First-principles data

AuLa3N3 [#123], ε_[100] = +0.75%, uniaxial by HSE → volume per atom 18.4 Å³/atom
Ga2AlAs3 [Cm] by GFN1-xTB (tight binding) → volume per atom 23.2 Å³/atom